Simulation summary

Within r2SCAN on HSE06 geometries, As on Al's site in wurtzite AlN (P63mc) (charge -3, spin 1/2, about C1 symmetry, nucleus: Al with 4 N at 1.87 to 1.95 Å and 1 As at 2.52 Å, 2.52 Å from the atom with the most spin) (remark: this charge is never the stable one) is found to have a quadrupole coupling constant CQ(²⁷Al) of -4.29 MHz and an atomic spin population (Voronoi partitioning) of 0.089 electrons.